Computed values

Crystal	Space group	System	Method	Remark	Al 2p core-level shift relative to the perfect crystal [eV]
alpha-aluminium oxide	R-3c	F at the O position (F_O), charge +1, atom: Al with 5 O at 1.83 to 1.95 Å and 1 F at 1.94 Å, 1.9 Å from the defect	HSE06 ΔSCF on r²SCAN geometries	such values missed their lab check, which had only other elements	0.79